Computed values

tetragonal KBaUO4 in I4mm
functional: r²SCAN+U
principal component of the electric field gradient at the potassium site: -1.50 ×10²¹ V/m²
ηQ(K): 0.00
abs(CQ) for K: 2.18 MHz
highest-frequency K NQR line: 1.09 MHz
principal component of the electric field gradient at the barium site: -11.1 ×10²¹ V/m²
ηQ(Ba): 0.00

tetragonal Ir2CrGa in P4/mmm, 193Ir Mössbauer parameters
functional: r²SCAN
Ir isomer shift relative to Ir metal: 0.14 mm/s

monoclinic Tl2Pb2O3 in C2/c
functional: r²SCAN
Pb–O nearest-neighbor distance: 2.20 angstrom
Tl–O nearest-neighbor distance: 2.37 angstrom

rhombohedral Sc4RhCu2Zn in R-3m
functional: r²SCAN
principal component of the electric field gradient at the rhodium site: 0.79 ×10²¹ V/m²
ηQ(Rh): 0.00
principal component of the electric field gradient at the copper site: -0.05 ×10²¹ V/m²
ηQ(Cu): 0.00
abs(CQ) for Cu: 0.250 MHz
highest-frequency Cu NQR line: 0.125 MHz

hexagonal V4CuGaC2 in P-6m2
functional: r²SCAN
unscreened plasma frequency: 2.99 eV
root-mean-square Fermi velocity: 2.56 ×10⁵ m/s
ρλ: 15.1 ×10⁻¹⁶ Ω m²
minimum plasma energy ħω_p: 1.91 eV
largest principal value of ωp: 3.40 eV
resistivity × MFP along the best axis: 11.4 ×10⁻¹⁶ Ω m²

monoclinic Sr3ScP3 in P2_1/c
functional: r²SCAN+rVV10
average Bader volume of Sr: 21.1 Å^3
average Bader volume of Sc: 11.7 Å^3
average Bader volume of P: 42.3 Å^3

cubic La12MgCo6 in Im-3
functional: r²SCAN
average net Bader charge per La atom: 0.79 e
average net Bader charge per Mg atom: -0.92 e
average net Bader charge per Co atom: -1.32 e

triclinic NaAmP2S6 in P-1
functional: r²SCAN shifted to the HSE06 gap
calculated energy difference ΔE (absorption onset minus band gap): 0.06 eV
direct absorption onset at α = 10 μm⁻¹: 4.82 eV
589 nm absorption coefficient due to k-conserving transitions: 6.8 per μm
ideal solar conversion efficiency of a 0.5 micron thick PV cell without phonon-assisted absorption: 26.3 %